| crystal | system | method | calculated band gap [eV] |
|---|---|---|---|
| HfTiSe$_{2}$Te$_{2}$ | ultrathin sheet, both in-plane lattice constants changed by +1% | GGA-PBE | 0.00 |